First-principles data

Q: What does HSE06 give for Pd2NiSi4 (C2/m) (+1.6% uniaxial strain along [100])?
A: The density of states within about 0.2 eV of the Fermi level is 0.266 states/eV per atom, the energy relative to the unstrained cell is 1.065 meV/atom and the uniaxial stress, positive in tension is 1.083 GPa.

Q: What does r²SCAN give for In2AlP2Sb (P-3m1)?
A: The lattice constant a is 3.818 Å, the lattice constant c is 10.21 Å, the density is 5.674 g/cm³ and the mean distance to the nearest neighbour is 2.715 Å.

Q: What does r2SCAN-L give for Y3C2 (R-3m) (+1.6% (11-20) biaxial strain)?
A: The density of states within about 0.2 eV of the Fermi level is 0.284 states/eV per atom.

Q: What does r²SCAN give for CuGe2As3 (Cc) (at p = 1.5 GPa)?
A: The lattice constant a is 6.801 Å, the lattice constant b is 11.81 Å, the lattice constant c is 6.818 Å, the density is 5.569 g/cm³, the mean distance to the nearest neighbour is 2.357 Å and the shortest distance from Cu to its first shell of neighbours is 2.325 Å.